Crystal	Space group	Case	Functional	Remark	Result
diamond cubic silicon	Fd-3m	Zr interstitial, charge +1, spin 3/2, about Td symmetry, nucleus: Si with 4 Si at 2.35 to 2.36 Å, 5.96 Å from the atom with the most spin, mean of 12 alike	HSE	-	integrated spin magnetization in the atom's Voronoi volume 0.006 electrons; s-projected spin magnetization within the atom's PAW sphere 0.001 electrons; p contribution to the site's PAW-sphere spin magnetisation 0.002 electrons
3C-silicon carbide	-	C self-interstitial, 3C polytype, charge +1, spin 1/2, about D2 symmetry, nucleus: Si with 4 C at 1.87 to 1.89 Å, 7.35 Å from the atom with the most spin, mean of 4 alike	PBEsol on HSE06 geometries	-	integrated spin magnetization in the atom's Voronoi volume 0.003 electrons
monoclinic hafnia	P2_1/c	substitutional W impurity at the Hf site, charge 0, spin 1, about C1 symmetry, nucleus: Hf with 7 O at 2.05 to 2.24 Å, 3.42 Å from the atom with the most spin	r2SCAN on HSE06 geometries	-	integrated spin magnetization in the atom's Voronoi volume 0.005 electrons
cubic indium phosphide	F-43m	phosphorus–indium divacancy, charge +1, spin 1/2, about Cs symmetry, nucleus: P with 4 In at 2.56 Å, 4.09 Å from the atom with the most spin, mean of 2 alike	DD-PBE0 on HSE06 geometries	-	integrated spin magnetization in the atom's Voronoi volume 0.046 electrons
zinc-blende Si0.5Ge0.5	-	Si self-interstitial, an ordered alloy, charge -1, spin 1/2, about C1 symmetry, nucleus: Si with 4 Ge at 2.38 to 2.40 Å, 5.17 Å from the atom with the most spin, the lower in isotropic coupling's size of 2 such	DD-PBE0 on HSE06 geometries	the state is in doubt; probably depends on the cell's size	integrated spin magnetization in the atom's Voronoi volume 0.011 electrons
disilicon dinitride oxide (Si2N2O)	Cmc2_1	defect pair of a N vacancy defect and a substitutional Al impurity at the Si site, charge -1, spin 1/2, about C1 symmetry, nucleus: Si with 1 O at 1.63 Å and 3 N at 1.70 to 1.73 Å, 2.95 Å from the atom with the most spin	DD-PBE0 on HSE06 geometries	-	integrated spin magnetization in the atom's Voronoi volume 0.011 electrons
anatase TiO2	I41/amd	Sn on Ti's site, charge +1, spin 1/2, about C2v symmetry, nucleus: Sn with 6 O at 2.00 to 2.19 Å, part of the defect, 2.19 Å from the atom with the most spin	HSE	-	integrated spin magnetization in the atom's Voronoi volume -0.004 electrons; s-projected spin magnetization within the atom's PAW sphere -0.003 electrons; p contribution to the site's PAW-sphere spin magnetisation -0.005 electrons; integrated d spin density inside the atomic PAW sphere -0.001 electrons; f component of the site's PAW-sphere spin magnetisation 0.001 electrons
beta-Si3N4	P63/m	C on Si's site next to P on Si's site, charge 0, spin 1/2, about C1 symmetry, nucleus: P with 4 N at 1.54 to 1.69 Å, part of the defect, 3.36 Å from the atom with the most spin	r2SCAN on HSE06 geometries	-	integrated spin magnetization in the atom's Voronoi volume 0.005 electrons
hafnon (hafnium silicate)	-	O vacancy defect, charge -1, spin 1/2, about Cs symmetry, nucleus: Si with 3 O at 1.69 Å, 2.91 Å from the atom with the most spin	DD-PBE0 on HSE06 geometries	this charge is never the stable one	integrated spin magnetization in the atom's Voronoi volume 0.093 electrons
rutile tin dioxide	P4_2/mnm	tin–oxygen divacancy, charge -1, spin 1/2, about C1 symmetry, nucleus: Sn with 6 O at 2.02 to 2.08 Å, 3.93 Å from the atom with the most spin	PBEsol on HSE06 geometries	-	integrated spin magnetization in the atom's Voronoi volume 0.000 electrons
monoclinic zirconium dioxide	P2_1/c	O self-interstitial, charge +1, spin 1/2, about C1 symmetry, nucleus: Zr with 8 O at 2.10 to 2.30 Å, 2.19 Å from the atom with the most spin	PBEsol on HSE06 geometries	this charge is never the stable one	integrated spin magnetization in the atom's Voronoi volume -0.010 electrons
diamond-cubic Ge	Fd-3m	vacancy of Ge next to interstitial O, at the measured lattice, charge -1, spin 1/2, about Cs symmetry, nucleus: Ge with 3 Ge at 2.46 to 2.55 Å, 3.19 Å from the atom with the most spin	DD-PBE0 on HSE06 geometries	probably depends on the cell's size; sensitive to the k-mesh	integrated spin magnetization in the atom's Voronoi volume 0.149 electrons
3C-gallium phosphide	-	Ga self-interstitial, charge 0, spin 1/2, about Cs symmetry, nucleus: P with 4 Ga at 2.30 to 2.38 Å, 2.3 Å from the atom with the most spin	r2SCAN on HSE06 geometries	this charge is never the stable one; the state is in doubt	integrated spin magnetization in the atom's Voronoi volume 0.063 electrons
low quartz (silica)	-	defect pair of a substitutional P impurity at the Si site and a substitutional F impurity at the O site, charge +1, spin 1/2, about C1 symmetry, nucleus: Si with 4 O at 1.59 to 1.68 Å, 2.97 Å from the atom with the most spin, mean of 2 alike	DD-PBE0 on HSE06 geometries	this charge is never the stable one	integrated spin magnetization in the atom's Voronoi volume 0.001 electrons
cubic Y2O3	Ia-3	interstitial O, charge -1, spin 1/2, about C1 symmetry, nucleus: Y with 6 O at 2.24 to 2.30 Å, 4.21 Å from the atom with the most spin	DD-PBE0 on HSE06 geometries	this charge is never the stable one	integrated spin magnetization in the atom's Voronoi volume 0.003 electrons